Computed values

According to r2SCAN, monoclinic AcTcO4Br (space group #12) has a net spin moment of 0.00 μ_B/atom.

At the r2SCAN+rVV10 level, Cs2Ac2USe6 (space group C2/m) shows a net spin moment of 0.18 μ_B/atom.